Calculations on MnPdP in P-62m (spins up-up-down) with HSE12s (remark: doubtful: the result may owe much to the strain of another method's geometry) yield a ΔE vs. the calculation with initially parallel spins of 84.10 meV per Mn atom.
With HSE06, we obtain for F6 Ge1 K2 Mn1 in R-3 (spins 120° spiral) (remark: doubtful: the k-mesh, or the interpolation on it, may be too coarse) a ΔE vs. the calculation with initially parallel spins of -3.685 meV per Mn atom.
Calculations on Hg1 Mn1 Te2 in R-3m (spins up-up-down-down) with r²SCAN (remark: doubtful) yield a ΔE vs. the calculation with initially parallel spins of 100.8 meV per Mn atom.
With LDA (VWN), we obtain for Ge2 Mn1 Se4 in C2/m (spins up-up-down) (remark: doubtful) a ΔE vs. the calculation with initially parallel spins of 10.88 meV per Mn atom.
Calculations on Cd1 Mn1 O1 S1 in Pmmn (spins up-down-up-down) with WC (remark: doubtful) yield a ΔE vs. the calculation with initially parallel spins of -67.36 meV per Mn atom.
With LDA, we obtain for Al1 Mn1 Sn1 in P4/nmm (spins up-down-up-down) (remark: doubtful) a ΔE vs. the calculation with initially parallel spins of 147.4 meV per Mn atom.
Calculations on Mn1 Pd1 Sb4 in P2/m (spins up-down-up-down) with PBEsol (remark: doubtful) yield a ΔE vs. the calculation with initially parallel spins of 6.981 meV per Mn atom.
Calculations on Mn1 Sb4 Se7 in C2/m (spins up-up-down) with sX-LDA (remark: doubtful) yield a ΔE vs. the calculation with initially parallel spins of 1.332 meV per Mn atom.